Computed values

[r²SCAN with hybrid band edges] 4H-SiC covered by Sc0.6Nd0.4O1.5 (remark: a learned potential made the glass; 4f levels left out): hole tunneling barrier = 2.329 eV